Computed values

MgTiCl6 (#148) was studied in PBEsol, where its E_form equals -1.66 eV per atom.
Sc4Co2Cu (R-3m) was studied in HSE06 (remark: doubtful: it includes the strain energy of another functional's geometry), where its E_form equals -0.10 eV per atom.
Within SevenNet-0+D3(BJ) (machine-learned potential), PdS2Br6 (#2) is found to have an E_form of -0.41 eV per atom.
Within PBEsol, FeCu2Co2Pt4 (#8) is found to have an E_form of -0.08 eV per atom.
Within BEEF-vdW, AuCu2Mg (#119) is found to have an E_form of -0.21 eV per atom.
Within HSE06, Ag2Zn3Tl3 (#155) is found to have an E_form of 0.16 eV per atom.
Ni2AlB2 (Cmmm) was studied in HSE06 (remark: doubtful: it includes the strain energy of another functional's geometry), where its E_form equals -0.27 eV per atom.
Within PET-OMat-S (machine-learned potential), Pt3CuSi6 (#166) is found to have an E_form of -0.36 eV per atom.
Al7P2AsSb4 (#160) was studied in PET-OMAD-S (machine-learned potential), where its E_form equals -0.23 eV per atom.
Ti2Ni2Zn3 (#12) was studied in MACE-MPA-0 (machine-learned potential), where its E_form equals -0.29 eV per atom.
As measured, CBrN (Pmmn) has a formation enthalpy of 33.58 kcal/mol, or 0.4854 eV/atom (298 K). CBrN (#107) was studied in optB88-vdW, where its E_form equals 0.35 eV per atom.
Within PBEsol+D3(BJ), AuPO2 (Pm) (remark: doubtful: it includes the strain energy of another functional's geometry) is found to have an E_form of -1.04 eV per atom.
Within PBEsol, GaAlNSb (#156) is found to have an E_form of 0.03 eV per atom.
Within r2SCAN, Ta2SiGe (Pmmm) is found to have an E_form of -0.12 eV per atom.
Within WC, PtNiCu2Al6 (#156) (remark: doubtful: it includes the strain energy of another functional's geometry) is found to have an E_form of -0.52 eV per atom.
CrTi2ZrN4 (#160) was studied in PBEsol, where its E_form equals -1.57 eV per atom.
CaMnRhP2 (I-4m2) was studied in MACE-MPA-0 (machine-learned potential), where its E_form equals -0.92 eV per atom.
Cs6TaNbSe8 (#215) was studied in r2SCAN, where its E_form equals -1.35 eV per atom.
Within SevenNet-l3i5 (machine-learned potential), TaNbCN (#8) is found to have an E_form of -0.80 eV per atom.
FePbTeO6 (#162) was studied in mBEEF (remark: doubtful: it includes the strain energy of another functional's geometry), where its E_form equals -1.23 eV per atom.
Sr4CuAuAs2 (#107) was studied in WC (remark: doubtful: it includes the strain energy of another functional's geometry), where its E_form equals -0.74 eV per atom.
Within PET-OMat-S (machine-learned potential), Fe2Pd3Ni3 (#6) is found to have an E_form of 0.00 eV per atom.
Within rVV10, Fe7Ni2 (#164) is found to have an E_form of 0.05 eV per atom.
CsTl2NbS4 (I-42m) was studied in r2SCAN, where its E_form equals -1.03 eV per atom.
Within BEEF-vdW, TiNi2 (Immm) is found to have an E_form of -0.40 eV per atom.
Within r2SCAN+D3(BJ), AgTe2O5 (#15) (remark: doubtful) is found to have an E_form of -0.91 eV per atom.
W2SSeTe2 (#156) was studied in BEEF-vdW, where its E_form equals -0.29 eV per atom.
CaLaY2Te4 (P2/m) was studied in BEEF-vdW, where its E_form equals -1.43 eV per atom.
AlSb2GaN4 (#82) was studied in PET-OMat-S (machine-learned potential), where its E_form equals 0.11 eV per atom.
Within HSE06, CsYS2 (#194) is found to have an E_form of -2.06 eV per atom.
Within PBEsol, CuBeSe2 (#122) is found to have an E_form of -0.40 eV per atom.
Al5N2P2Sb (#160) was studied in HSE06 (remark: doubtful: it includes the strain energy of another functional's geometry), where its E_form equals -0.47 eV per atom.